DFT results

* OH-terminated amorphous HfO2 (6.7 OH nm⁻²), reaction O-H* + HfI4 → O-HfI3* + HI at a full inhibitor layer of aniline (bound by aniline + OH* → C6H6N* + H2O; 4.2 per nm²), less one molecule per cell,, in-plane cell area 1.19 nm², pressure of the gas 10 Pa: transition-state theory on HSE06-D3(BJ)//r2SCAN+rVV10 (remark: not checked against measurements; one patch of a glass that a learned potential made; with estimated vibrations) log10 of the rate constant from the adsorbed state in s⁻¹ at 250 °C 6.2
* methylated amorphous SiO2 (a model of SiOCH), with 2.8 Si-CH3 and 1.4 OH per nm², reaction O-H* + Ru(cymene)(chd) → O-Ru(chd)(cymene·H)* (Ru(cymene)(chd) = (1,3-cyclohexadiene)(p-cymene)ruthenium) at a full inhibitor layer of (dimethylamino)trimethylsilane (bound by SiMe3(NMe2) + H* → SiC3H9* + C2H7N; 0.7 per nm²), 1.45 nm² cell, gas at 10 Pa: transition-state theory on HSE06-D3(BJ)//r2SCAN+rVV10 (remark: not checked against measurements; an unconfirmed saddle; one patch of a glass that a learned potential made; the slab may have a lower form; with estimated vibrations) log10 of the rate constant from the adsorbed state in s⁻¹ at 250 °C -11.0
* OH-terminated amorphous Al2O3 (7.2 OH nm⁻²), reaction O-[C3H9Si]* + MoOCl4 → O-MoCl4(O[C3H9Si])* at a full inhibitor layer of (dimethylamino)trimethylsilane (bound by SiMe3(NMe2) + H* → SiC3H9* + C2H7N; 2.7 per nm²), in-plane cell area 1.11 nm², pressure of the gas 10 Pa: transition-state theory on rev-vdW-DF2//r2SCAN+rVV10 (remark: not checked against measurements; an unconfirmed saddle; one patch of a glass that a learned potential made; the slab has a lower form; with estimated vibrations) log10 of the rate constant from the adsorbed state in s⁻¹ at 400 °C -0.2
* amorphous WO3, OH coverage 4.1 nm⁻² (native WOx model), reaction O-H* + MoCl5 → O-MoCl4* + HCl at a full inhibitor layer of butanethiol (bound by BuSH + OH* → C4H9S* + H2O; 4.1 per nm²), less one molecule per cell,, in-plane cell area 1.46 nm², pressure of the gas 10 Pa: transition-state theory on optB88-vdW//r2SCAN+rVV10 (remark: not checked against measurements; from a constrained structure, not a true saddle; one patch of a glass that a learned potential made; the constraint may raise the top; the true top may be higher; with estimated vibrations) log10 of the rate constant from the adsorbed state in s⁻¹ at 400 °C -1.1
* wurtzite CoO(0001) with 5.7 bridging OH per nm² (a model of cobalt's native oxide), reaction [C2H3O2]* + Ru(EtCp)2 → EtCp* + [C2H3O2]Ru(EtCp)* (Ru(EtCp)2 = bis(ethylcyclopentadienyl)ruthenium) at a full inhibitor layer of acetic acid (bound by AcOH + OH* → C2H3O2* + H2O; 5.7 per nm²), 1.40 nm² cell, gas at 10 Pa: transition-state theory on HSE06-D3(BJ)//r2SCAN+rVV10 (remark: not checked against measurements; from a constrained structure, not a true saddle; with estimated vibrations) log10 of the rate constant from the adsorbed state in s⁻¹ at 250 °C -35.7
* bare W(110) slab, reaction PhSH → S* + C6H5* + H* (in which further bonds part too; PhSH = benzenethiol), in-plane cell area 1.13 nm², pressure of the gas 10 Pa: transition-state theory on optB88-vdW//r2SCAN+rVV10 (remark: r2SCAN+rVV10 missed its lab check on sticking probabilities; a lower path may exist; with estimated vibrations) log10 of the rate constant from the adsorbed state in s⁻¹ at 250 °C 9.3
* bare Mo(110) slab, reaction Mo(MeCp)(CO)2(NO) → Mo(MeCp)(CO)2(NO)* (between the inhibitors; Mo(MeCp)(CO)2(NO) = dicarbonyl(methylcyclopentadienyl)(nitrosyl)molybdenum) at a full inhibitor layer of butanethiol (bound by BuSH → C4H9S* + ½ H2; 5.9 per nm²), less one molecule per cell,, in-plane cell area 1.54 nm², pressure of the gas 10 Pa: transition-state theory on rev-vdW-DF2//r2SCAN+rVV10 (remark: not checked against measurements; from a constrained structure, not a true saddle; the inhibitors move aside, over an unknown barrier; the top may be a constrained point on the way into the layer; with estimated vibrations) log10 of the rate constant from the adsorbed state in s⁻¹ at 250 °C 0.8
* OH-covered Cu2O(100) (5.6 bridging OH per nm²), a model for native Cu oxide, reaction HfCp2Cl2 → Hf(C5H5)2Cl* + Cl* (HfCp2Cl2 = dichlorobis(cyclopentadienyl)hafnium), in-plane cell area 1.43 nm², pressure of the gas 10 Pa: transition-state theory on rev-vdW-DF2//r2SCAN+rVV10 (remark: this method missed its lab check on sticking probabilities; with estimated vibrations) log10 of the rate constant from the adsorbed state in s⁻¹ at 250 °C 10.4
* amorphous Si3N4 with 4.3 NH2 and 4.3 NH per nm², reaction [C2H2N3]* + MoO2Cl2 → Cl* + [C2H2N3]MoO2Cl at a full inhibitor layer of 1,2,4-triazole (bound by triazole + NH2* → C2H2N3* + NH3; 3.4 per nm²), less one molecule per cell,, 1.16 nm² cell, gas at 10 Pa: transition-state theory on HSE06-D3(BJ)//r2SCAN+rVV10 (remark: not checked against measurements; its edge-sharing tetrahedra may be unusually reactive; one patch of a glass that a learned potential made; the slab has a lower form; with estimated vibrations) log10 of the rate constant from the adsorbed state in s⁻¹ at 400 °C -8.1
* bare Cu(111) slab, reaction HfCpCl3 → HfCl3* + C5H5* (HfCpCl3 = trichloro(cyclopentadienyl)hafnium), in-plane cell area 0.88 nm², pressure of the gas 10 Pa: transition-state theory on optB88-vdW//r2SCAN+rVV10 (remark: r2SCAN+rVV10 missed its lab check on sticking probabilities; with estimated vibrations) log10 of the rate constant from the adsorbed state in s⁻¹ at 250 °C 3.9
* OH-terminated amorphous Ta2O5 (4.7 OH nm⁻²), reaction [C2H3O2]* + MoO2Cl2 → Cl* + [C2H3O2]MoO2Cl* at a full inhibitor layer of acetic acid (bound by AcOH + OH* → C2H3O2* + H2O; 3.9 per nm²), less one molecule per cell,, in-plane cell area 1.27 nm², pressure of the gas 10 Pa: transition-state theory on optB88-vdW//r2SCAN+rVV10 (remark: not checked against measurements; one patch of a glass that a learned potential made; the slab has a lower form; with estimated vibrations) log10 of the rate constant from the adsorbed state in s⁻¹ at 400 °C 7.3
* TiN (100), bare, reaction MoO2Cl2 → MoO2Cl* + Cl* at a full inhibitor layer of 1,2,4-triazole (bound by triazole → C2H2N3* + ½ H2; 5.6 per nm²), less one molecule per cell,, in-plane cell area 1.78 nm², pressure of the gas 10 Pa: transition-state theory on optB88-vdW//r2SCAN+rVV10 (remark: not checked against measurements; its electronic state is in doubt; with estimated vibrations) log10 of the rate constant from the adsorbed state in s⁻¹ at 400 °C 9.2
* OH-terminated amorphous TiO2 (4.1 OH nm⁻²), reaction O-[C4H12NSi]* + Hf(NMe2)4 → O-Hf(NMe2)3* + [C4H12NSi]NMe2* (Hf(NMe2)4 = tetrakis(dimethylamido)hafnium) at a full inhibitor layer of bis(dimethylamino)dimethylsilane (bound by SiMe2(NMe2)2 + H* → SiC4H12N* + C2H7N; 2.0 per nm²), in-plane cell area 1.46 nm², pressure of the gas 10 Pa: transition-state theory on optB88-vdW//r2SCAN+rVV10 (remark: not checked against measurements; from a constrained structure, not a true saddle; one patch of a glass that a learned potential made; the true top may be higher; with estimated vibrations) log10 of the rate constant from the adsorbed state in s⁻¹ at 250 °C -1.3
* silicon (100) surface, 2×1 dimer reconstruction, with one hydrogen atom on each dimer atom, reaction Si-H* + RuO4 → Si-(RuO4·H)*, in-plane cell area 1.18 nm², pressure of the gas 10 Pa: transition-state theory on rev-vdW-DF2//r2SCAN+rVV10 (remark: this method missed its lab check on sticking probabilities; a lower path may exist; a lower, reacted state exists; an electron probably moves on adsorption; with estimated vibrations) log10 of the rate constant from the adsorbed state in s⁻¹ at 250 °C 10.1
* bare Co(0001) slab, reaction MoO2Cl2 → MoO2Cl* + Cl* at a full inhibitor layer of acetic acid (bound by AcOH → C2H3O2* + ½ H2; 6.8 per nm²), in-plane cell area 1.47 nm², pressure of the gas 10 Pa: transition-state theory on optB88-vdW//r2SCAN+rVV10 (remark: not checked against measurements; from a constrained structure, not a true saddle; the adsorbed precursor is ionized, so this holds only at about one per cell; the top may be a constrained point on the way into the layer; with estimated vibrations) log10 of the rate constant from the adsorbed state in s⁻¹ at 400 °C 3.5
* bare Ru(0001) slab, reaction [C6H17N2Si]* + HfCpCl3 → Cl* + [C6H17N2Si]Hf(C5H5)Cl2* (HfCpCl3 = trichloro(cyclopentadienyl)hafnium) at a full inhibitor layer of bis(dimethylamino)dimethylsilane (bound by SiMe2(NMe2)2 → SiC6H17N2* + ½ H2; 1.9 per nm²), in-plane cell area 1.57 nm², pressure of the gas 10 Pa: transition-state theory on rev-vdW-DF2//r2SCAN+rVV10 (remark: not checked against measurements; from a constrained structure, not a true saddle; with estimated vibrations) log10 of the rate constant from the adsorbed state in s⁻¹ at 250 °C 0.4